With LAK, we obtain for Ni$_{2}$PdPtSi$_{2}$ (No. 99) an electronic density of states near the Fermi level (within about 0.4 eV) of 0.190 states/eV per atom.

With BLYP, we obtain for an Au$_{Ti}$ center (15-fold site) in Si$_{3}$Ti$_{5}$ (No. 193) (site fraction 1/20) (remark: doubtful: it includes the strain energy of another functional's geometry) a substitutional energy of 1.22 eV.

With evGW0@r²SCAN, we obtain for BaGe$_{3}$Se$_{4}$ (No. 6) a computed E$_{gap}$ of 0.87 eV.

Calculations on a V$_{N}^{0}$ center in AsCaN (No. 11) (48-atom cell, chemical potentials of the pure elements) with SG4 yield a defect formation energy of 0.52 eV.